orthorhombic PtF4 (010) deposited on rhombohedral Al2O3 (0001), fit 2 by r2SCAN+rVV10 with HSE06 band edges => valence offset (film less substrate) -0.0541 eV, conduction offset (film less substrate) -4.95 eV
rhombohedral CuInO2 (01-12) deposited on tetragonal SnO2 (100) by r2SCAN+rVV10 with HSE06 band edges => valence offset (film less substrate) 2.08 eV, conduction offset (film less substrate) 0.919 eV
hexagonal ZnO (11-20) deposited on orthorhombic InPO4 (011) by r2SCAN+rVV10 with HSE06 band edges => valence offset (film less substrate) 1.65 eV, conduction offset (film less substrate) -0.361 eV
tetragonal HfO2 (001) deposited on hexagonal BN (0001) by r2SCAN+rVV10 with HSE06 band edges => valence offset (film less substrate) -2.25 eV, conduction offset (film less substrate) -1.47 eV
half-Heusler LiZnN (110) deposited on rhombohedral BaTiO3 (11-20) by r2SCAN+rVV10 with HSE06 band edges => valence offset (film less substrate) 2.87 eV, conduction offset (film less substrate) 1.10 eV
hexagonal BN (0001) deposited on orthorhombic BaPdS2 (010) by r2SCAN+rVV10 with HSE06 band edges => valence offset (film less substrate) -2.65 eV, conduction offset (film less substrate) 1.67 eV
P42/mnm FeF2(001) on F-43m CdTe(100) by r2SCAN+rVV10 with HSE06 band edges => valence offset (film less substrate) -0.130 eV, conduction offset (film less substrate) 2.29 eV
tetragonal ZnGa2S4 (100) deposited on trigonal BaSb2O6 (10-12) by r2SCAN+rVV10 with HSE06 band edges => valence offset (film less substrate) 0.816 eV, conduction offset (film less substrate) -0.476 eV